When a surface Zn atom (bonded to 3 O, and to N of the adsorbate; 1.7 Å below the adsorbate-free surface's top heavy atom) beside intact adsorbed aniline on bare amorphous InGaZnO4 (coverage 0.86 per nm²) is calculated with PBEsol ΔSCF on r²SCAN+rVV10 geometries (remark: its lab check passed, but had no case like this; one small patch, and a learned potential made the glass), the core-level Zn 2p3/2 binding-energy shift (relative to the substrate's own line) is 0.30 eV. When a surface Zn atom (bonded to 4 O; 1.3 Å below the adsorbate-free surface's top heavy atom; one of 2 alike) beside reacted acetylacetone (enol) (split into C5H7O2 (on Zn) and H (on O)) on hydroxylated wurtzite ZnO(0001) with a bridging OH density of 5.6 × 10¹⁴ cm⁻² (adsorbed at an areal density of 0.92/nm²) is calculated with PBEsol ΔSCF on r²SCAN+rVV10 geometries (remark: the slab has an unscreened polarization field; the slab's own field lowers the top's lines by roughly 0.2 eV against the substrate's; other products may be lower), the core-level Zn 2p3/2 binding-energy shift (relative to the substrate's own line) is 0.38 eV.